formula & space group & method & highest polar longitudinal optical phonon frequency [cm^-1] \\
\hline
MgWO4 & P2/c & r2SCAN & 929 \\
InGeS3 & P-31m & r2SCAN and r2SCAN+rVV10 & 415 \\
thallium fluoride & Pbcm & r2SCAN and r2SCAN+rVV10 & 343 \\
clinopyroxene NiCaGe2O6 & - & r2SCAN+U and HSE06 & 877 \\
CsBrF & I4/mmm & r2SCAN and r2SCAN+rVV10 & 287 \\
SnYF7 & P21/c & r2SCAN & 652 \\
Cr2CoSe3S & Cm & r2SCAN and HSE06 & 346 \\
SrVO5P & C2/c & r2SCAN+U and HSE06 & 1099 \\
FeCo5S8 & F-43m & r2SCAN+U and HSE06 & 405 \\
C4H8Cl2CoO2 & C2/c & r2SCAN+rVV10 and HSE06 & 3128 \\
BiInNi2Hf2 & I-42d & r2SCAN & 240 \\
RbScSe2O6 & P63mc & r2SCAN & 918 \\